r2SCAN+rVV10 run on tetragonal Hf₂CuSi₂PSe [P4/nmm, #129] finished: crystal density = 8.58 g/cm^3, energy above the convex hull of competing phases = 13 meV atom⁻¹, cohesive energy of the solid = 5.69 eV/atom, total DOS at the Fermi energy = 0.12 per eV per atom
r2SCAN run on tetragonal Ba₄Zr₃O₈Se₂ [I4/mmm, #139] finished: K0 = 96 GPa
r2SCAN run on cubic BaPtZn [P2₁3, #198] finished: formation energy = -0.72 eV/atom
r2SCAN+rVV10 run on PbZn(BO3)2 [P2/c] finished: computed Eg = 1.53 eV
r2SCAN+U run on orthorhombic Ni₄SiO₆ [Pmma, #51] finished: mean atomic volume = 9.5 Å³/atom
r2SCAN run on trigonal CaScHfN₃ [P3₁12, #151] finished: crystal density = 6.81 g/cm^3, energy above the convex hull of competing phases = 66 meV atom⁻¹, cohesive energy of the solid = 6.35 eV/atom
r2SCAN run on cubic Ti₁₃O₁₅ [Pm3̄n, #223] finished: K0 = 219 GPa
r2SCAN run on triclinic CsBa₃Mg₇Al₉N₁₆ [P1, #1] finished: formation energy = -1.19 eV/atom
r2SCAN run on orthorhombic Ca₂Bi₂O₇ [Pnma, #62] finished: K0 = 119 GPa
RPBE run on orthorhombic YTh₂GeSi₄(010) [Cmcm, #63] (remark: on (010), next to Ge and Y) finished: Ea(N₂(g) dissociative adsorption, RPBE) = 1.65 eV
r2SCAN run on rhombohedral LuIn₃O₆ [R3, #146] finished: mean atomic volume = 13.0 Å³/atom
r2SCAN run on Zr3In2C2Bi2 [R-3m] finished: mean atomic volume = 21.8 Å³/atom
G0W0 from r2SCAN run on orthorhombic MgBeI₄ [I222, #23], start: r²SCAN finished: min. Eg^dir (G0W0, r2SCAN start) = 6.18 eV, G₀W₀/r²SCAN gap difference Eg(direct) − Eg(fundamental) = 0.00 eV
r2SCAN run on Ni2Ga2Ge [P3m1], (0001) surface, no spin finished: surface energy per unit area = 1.24 J/m²
r2SCAN run on hexagonal CaTaN₂ [P6₃/mmc, #194] finished: crystal density = 8.64 g/cm^3, energy above the convex hull of competing phases = 74 meV atom⁻¹, cohesive energy of the solid = 6.28 eV/atom, total DOS at the Fermi energy = 0.28 per eV per atom
r2SCAN run on tetragonal zinc tin phosphide [P4̄m2, #115] finished: crystal density = 4.53 g/cm^3, energy above the convex hull of competing phases = -24 meV atom⁻¹, cohesive energy of the solid = 3.14 eV/atom; vs experimental value: ZnSnP2 (chalcopyrite, I-42d): density = 4.527 g/cm³ (X-ray)
a calculation of effective masses (r2SCAN on HSE06's structure, without spin-orbit coupling) run on kyawthuite (bismuth antimonate) [C2/c, #15] finished: m*_DOS,e = 1.46 m0, hole density-of-states effective mass = 3.88 m0, ⟨mh*⟩ = 2.17 m0, minimum interband spacing to the next-higher band over near-edge electron states = 0.60 eV, electron effective mass in the lightest direction = 0.45 m0, largest principal value of the conduction-band effective mass tensor = 3.39 m0
r2SCAN run on MgZnO2 [I41/amd] (remark: or more) finished: maximum eigenvalue of the hole effective-mass tensor = 50 m0
G0W0 from r2SCAN run on KMgP [P4/nmm], start: r²SCAN finished: min. Eg^dir (G0W0, r2SCAN start) = 2.97 eV, G₀W₀/r²SCAN gap difference Eg(direct) − Eg(fundamental) = 0.04 eV
r2SCAN run on cubic Li₂CaNi₃O₈ [P4₃32, #212] finished: crystal density = 4.22 g/cm^3, energy above the convex hull of competing phases = 23 meV atom⁻¹, cohesive energy of the solid = 4.59 eV/atom
r2SCAN run on CaThGe3O9 [R-3], (0001) surface finished: surface energy per unit area = 0.84 J/m²
r2SCAN run on ThPaN2 [P4/mmm] finished: total magnetic moment per atom = 0.00 Bohr magnetons per atom
r2SCAN run on WMo2Ni3Pd3 [Pbcm], neutral Ni vacancy, Ni-rich finished: formation enthalpy = 2.04 eV
r2SCAN+rVV10 run on rhombohedral InMo₃Re₃Te₆Se₂(21̄1̄3) [R3, #146] finished: surface energy per unit area = 0.52 J/m²
r2SCAN run on tetragonal CsY₃Ru₈Ge₄Si₂As₂ [P4/mmm, #123] finished: Young's modulus E = 128 GPa
r2SCAN run on hexagonal Ti₅AlSn₃ [P6₃/mcm, #193] finished: total magnetic moment per atom = 0.00 Bohr magnetons per atom
r2SCANh run on monoclinic Ni₂V₄MoO₁₅ [C2/m, #12] finished: r2SCANh band gap = 3.01 eV
HSE06 run on monoclinic Sc₂TiO₅ [P2₁/c, #14] finished: energy above the convex hull of competing phases = -23 meV atom⁻¹
r2SCAN run on triclinic Si₄O₅(PO₄)₂ [P1, #1] finished: crystal density = 2.32 g/cm^3, energy above the convex hull of competing phases = 25 meV atom⁻¹, cohesive energy of the solid = 6.01 eV/atom
r2SCAN run on orthorhombic Sr₂SnO(150) [Cmcm, #63] finished: surface energy per unit area = 0.67 J/m²
r2SCAN run on hexagonal CaIr [P6₃/mmc, #194] finished: mean atomic volume = 24.2 Å³/atom
r2SCAN run on Nd4SmTbTa2N8 [C2], (20-1) surface finished: r2SCAN-calculated energy of nondissociative adsorption of NH₃ = -0.72 eV